DFT results

* Zr$_{24}$RuW$_7$N$_{48}$ [Cm, monoclinic]: DFT (r2SCAN) (remark: the magnetic order is undecided) net spin moment 0.03 Bohr magnetons per atom
* Ca$_2$YSbO$_6$ [P2$_1$/c, monoclinic], (010) facet: DFT (r2SCAN) surface energy 1.42 J/m2
* Na$_2$MnO$_3$ [C2/m, monoclinic]: r2SCAN+rVV10 elongation of the Wulff shape 1.08, Wulff shape flatness 1.01, percentage of total facet area from the dominant form in the equilibrium morphology 64 %, weighted surface energy γ̄ (Wulff shape) 0.895 J/m2, 5 nm particle formation energy -1.958 eV per atom, equilibrium morphology sphericity 0.82
* KSbSe$_2$ [P$\bar{1}$, triclinic], (010) facet: r2SCAN+rVV10 VBM depth below vacuum 4.58 eV
* ZrTiPd [Amm2, orthorhombic], (311) facet: DFT (r2SCAN) surface energy 1.81 J/m2
* TaVO$_4$ [I4$_1$md, tetragonal]: r2SCAN+rVV10 cell volume per atom 11.0 Å^3/atom
* Ba$_2$Mg$_2$Al$_{15}$ [R$\bar{3}$m, rhombohedral], (10$\bar{1}$1) facet: r2SCAN+rVV10 vacuum work function 3.49 eV
* Ba$_2$SrI$_6$ [P$\bar{6}$2m, hexagonal]: r2SCAN+rVV10 calculated E$_{gap}$ 3.18 eV
* spinel CdSc$_2$Se$_4$, neutral Se vacancy, Se-rich: r2SCAN+rVV10 formation energy 3.07 eV
* MgNiO$_2$ [P4/mmm, tetragonal]: HSE06 (on a learned potential's structures, which DFT didn't relax again where its forces were small, with any size correction from that potential's own relaxations, and in HSE06's lattice) copper interstitial migration energy along the most favorable pathway (HSE06) 0.365 eV
* ordered K$_{0.5}$Na$_{0.5}$GaO$_2$ [I$\bar{4}$, tetragonal]: DFT (r2SCAN) calculated E$_{gap}$ 3.53 eV
* Co3Ge2Si [P1]: DFT (r2SCAN) net spin moment 0.00 Bohr magnetons per atom